DFT results

* Sr2PbO4-type manganese(II) orthogermanate: r²SCAN+U number of 2p electrons per oxygen atom in filled states 5.1, normalized first moment of the occupied O 2p projected density of states about the VBM -4.41 eV
* Cr2MnCo (F-43m): r2SCAN meta-GGA magnetic moment per atom 1.02 μB/atom
* Bi2CoRuO8 (Cmmm): r²SCAN+U number of 6s electrons per bismuth atom in filled states 1.2, normalized first moment of the occupied Bi 6s projected density of states about the VBM -9.82 eV, number of 6p electrons per bismuth atom in filled states 1.1, normalized first moment of the occupied Bi 6p projected density of states about the VBM -5.41 eV, number of 3d electrons per cobalt atom in filled states 7.1, normalized first moment of the occupied Co 3d projected density of states about the VBM -3.15 eV
* Zr3O2 (R-3c): r2SCAN meta-GGA L* 75, CIELAB red-green coordinate a* 2, b* (CIELAB color) 3, chroma C* 4
* HfNi9Al2 (P4/mmm): r2SCAN meta-GGA bulk modulus K 201 GPa
* SrLa2Si6 (P6/mmm): r2SCAN meta-GGA Si–Si nearest-neighbor distance 2.35 Å, nearest-neighbour La–Si distance 3.27 Å, nearest-neighbour Sr–Si distance 3.28 Å
* ordered Y3CTe0.5S1.5 (C2/m): r2SCAN meta-GGA volume 21.2 Å³/atom
* La2Pt6AlSi (Pmmn): r2SCAN meta-GGA ratio of absorption cross-section to particle volume for a small sphere suspended in water at wavelengths of 400 to 700 nm 18 μm²/μm³, ratio of absorption cross-section to particle volume for a small sphere suspended in water at wavelengths of 700 to 1350 nm 5.8 μm²/μm³
* ordered Ba1.5Sr0.5Mg (P4mm): r2SCAN meta-GGA magnetic moment per atom 0.00 μB/atom
* Au6GaSn2 (C2/m): r2SCAN meta-GGA L* 86, CIELAB red-green coordinate a* 0.00, b* (CIELAB color) 2, chroma C* 2
* PdAl2 (I4/mmm): r2SCAN meta-GGA mean Pd Bader volume 24.3 Å3, mean Al Bader volume 10.2 Å3
* Sr3In11 (Immm): r2SCAN meta-GGA number of 5s electrons per indium atom in filled states 1.2, occupied In 5s band center relative to the Fermi level -5.46 eV, number of 5p electrons per indium atom in filled states 2.2, occupied In 5p band center relative to the Fermi level -2.94 eV